Calculated properties

Calculations on gaseous RuH(PF3)4 (name: hydridotetrakis(trifluorophosphine)ruthenium) with ωB97X-D3(BJ) yield a Hirshfeld charge on Ru of -0.03 e, a Hirshfeld charge on H of -0.08 e, a least positive Hirshfeld charge on one trifluorophosphine ligand of 0.01 e, a most positive Hirshfeld charge on one trifluorophosphine ligand of 0.04 e, a Hirshfeld spin density on Ru of 0.60 and a Hirshfeld spin density on H of 0.01.